La1 O1 P1 Zn1 [R-3m, #166]
functional: GGA-PBEsol
remark: doubtful
static dielectric constant κ: 20.1